formula	space group	system	theory	remark	result
NiSi2	Fm-3m, no. 225	interstitial O diffusion	r2SCAN + harmonic transition-state theory	not checked against measurements	common logarithm of the diffusion constant in m² s⁻¹ at 100 °C -19.3; common logarithm of the diffusion constant in m² s⁻¹ at 400 °C -13.7; common logarithm of the diffusion constant in m² s⁻¹ at 800 °C -11.0; Arrhenius activation energy Ea of diffusion at 400 °C 0.95 eV; log₁₀[D₀/(m² s⁻¹)] at 400 °C -6.6
EtSH adsorbed on fluorinated rutile GeO2(110), with 5.6 terminal F and 5.6 bridging F per nm²	-	coverage 0.93 per nm², intact	r2SCAN+rVV10	the gap nearly closes, so it's sensitive to the cell and method	net charge of the adsorbed species by Bader partitioning 0.22 e; ΔE_vac on adsorption -0.77 eV
clean InP(110) slab	-	Cl atom (in Cl3Si; bonded to Si; Cl-Si 2.06 Å; one of 2 alike) of the adsorbed product of the step Si2Cl6 → SiCl3* + SiCl3* (SiCl3 = trichlorosilyl), adsorption density 0.68 nm⁻²	HSE06 ΔSCF on r2SCAN+rVV10 geometries	not checked against measurements; the product may have lower forms	Cl 2p3/2 binding energy shift relative to Cl bonded to Si in gas-phase Si2Cl6 -2.17 eV
interstitial H in amorphous In-Ga-Sn-Zn oxide (In:Ga:Sn:Zn = 2:1:1:2)	-	145-atom sample no. 1	r2SCAN + transition-state theory	a learned potential made the glass; the activation energy is too high, to judge by measurements on In-Ga-Zn oxides	diffusion activation energy of the defect (charge state +1, 100–400 °C) 1.25 eV; log10 D0 (cm²/s), q = +1, 100–400 °C -1.4
dissociation of MoO2Br2* into MoOBr2* and O* on the Si-terminated (112) surface of tetragonal MoSi2 precovered with 16.9 Si/nm²	-	in-plane cell area 1.24 nm²	harmonic transition-state theory on RPBE//rev-vdW-DF2	the surface itself rearranges; the layer rearranges into a lower form than its reference; the layer has a lower arrangement that the search missed; the barrier may be too high, as the path starts above the reactants' lowest state; counts from the reactant's rearranged layer; the top may be too high, as its layer is in a higher form than the reactant's; may be too fast, as any rise to the separated fragments isn't counted	log10(k1/s⁻¹), forward step, T = 200 °C 5.4; log10(k1/s⁻¹), forward step, T = 300 °C 6.6; log10(k1/s⁻¹), forward step, T = 400 °C 7.5
second transition state in the aqueous cleavage of the Si-H bond of SiH2(GeH3)-H (a cluster model of SiGe) by F⁻ with NH4⁺	-	3 further explicit waters, etchant at 1 mol/L, its parts already together, associative path; at this point: Si-H breaks and H transfer	ωB97M-V/SMD//B3LYP-D4	-	WBI of the Si–H bond to the leaving group 0.27; partial charge on the central Si from IAO population analysis 0.81 e; IAO charge q(H) of the leaving atom -0.23 e
a-InZnO (In:Zn = 1:1)	-	Zn atom (bonded to 4 O; 3.87 Å from the defect) at interstitial H (charge -1; as a hydroxyl; nearest metals In at 2.5 Å, In at 2.7 Å, In at 2.8 Å, In at 2.8 Å and In at 3.1 Å)	HSE06 on r2SCAN geometries	such values missed their lab check; a learned potential made the glass; it may ionize in a larger cell; metals trap two of the electrons, and in HSE06 such forms are almost never as stable as charge +1	C_Q (e²qQ/h) of ⁶⁷Zn -15.2 MHz
the reaction Al(EtCp)I* → AlI* + (EtCp)* on Al-terminated NiAl(100)	-	-	optB88-vdW//rev-vdW-DF2	this method puts whole depositions too far uphill; an adsorbate's ring lies on the surface, and has nearly left its metal	energy change of the surface reaction, each species adsorbed on its own -0.94 eV
amorphous In-Ga-Zn-O (In:Ga:Zn = 1:3:6)	-	O atom (bonded to 3 Ga; to 3 Ga and 1 Zn without the defect; 2.32 Å from the defect) at an O vacancy holding one H (charge +1; as H on metal; the missing O was bonded to 1 Ga and 3 Zn; nearest metals Zn at 1.6 Å, Ga at 2.3 Å, Zn at 2.5 Å, Ga at 3.0 Å and Zn at 3.2 Å)	HSE06 on r2SCAN geometries	such values missed their lab check; a learned potential made the glass	¹⁷O quadrupole coupling constant (C_Q) 6.22 MHz
gas-phase dissociative ionization e⁻ + CrO2(OEt)2 → CrO(OEt)2⁺ + O + 2 e⁻	-	-	r2SCAN-D4//ωB97X-D3(BJ)	not checked against measurements; the double hybrid and the other functionals disagree	thermochemical reaction threshold ΔE(0 K) 12.95 eV
reaction Rh(C2H4)2(Cp)* + O* → Rh(C2H4)2* + cyclo[CH(O)CHCHCHCH]* on Rh(111) precovered with 10.2 O per nm²	-	in-plane cell area 1.57 nm²	RPBE//rev-vdW-DF2	includes a transfer of charge that depends on the cell, and is probably overstated; only an estimate, as no saddle converged	Ea relative to separately adsorbed reactants 1.66 eV
a Si vacancy near the interface of SiO2 on 4H-SiC(11-20)	-	3.8 Å into the 4H-SiC from interface 1, at a site bonded to 4 C	TASK	one site in one model; the defect moves or rebonds away from this site; the same calculation in HSE06 missed its lab check	Et − Ev (+2/+1), 4H-SiC 0.89 eV; Et − Ev (+1/0), 4H-SiC 1.81 eV; Et − Ev (0/-1), 4H-SiC 0.95 eV
gaseous CoH(cod)	-	name: (1,5-cyclooctadiene)hydridocobalt	G0W0@ωB97X-D3(BJ)//ωB97X-D3(BJ)	not checked against measurements; a ground state's spin is unsure	electron binding energy of occupied level 13, numbered downward from the highest with degenerate levels taken together 10.8 eV; electron binding energy of occupied level 14, numbered downward from the highest with degenerate levels taken together 11.9 eV; electron binding energy of occupied level 15, numbered downward from the highest with degenerate levels taken together 11.9 eV; electron binding energy of occupied level 16, numbered downward from the highest with degenerate levels taken together 11.9 eV; electron binding energy of occupied level 17, numbered downward from the highest with degenerate levels taken together 12.5 eV; electron binding energy of occupied level 18, numbered downward from the highest with degenerate levels taken together 12.5 eV
wurtzite AlN	P63mc	Sb on N's site, charge +3, spin 3/2, about C3v symmetry	r2SCAN on HSE06 geometries	the ground state is unsure	net spin magnetization summed over all Al sites 0.47 electrons; net spin magnetization summed over all N sites 1.25 electrons; net spin magnetization summed over all Sb sites 1.28 electrons
amorphous In2O3	-	In atom (bonded to 5 O; 3.94 Å from the defect) at interstitial H (charge +1; as a hydroxyl; nearest metals In at 2.6 Å, In at 2.7 Å, In at 2.8 Å, In at 2.9 Å and In at 2.9 Å)	HSE06 on r2SCAN geometries	such values missed their lab check, which had only other elements; a learned potential made the glass	¹¹⁵In NQCC (C_Q) 163 MHz
Pr-doped polar orthorhombic HfO2 (Pca2₁) with Pr on 6.25% of cation sites and charge-compensating vacancies on 1.56% of O sites	-	zero stress, single Hf30Pr2O63 SQS, homogeneous polarization switching via Pbcm, O ions crossing the cation planes	r2SCAN+rVV10	-	mean anion shift relative to the cation sublattice 0.694 Å; effective charge of an anion over its travel -2.04 e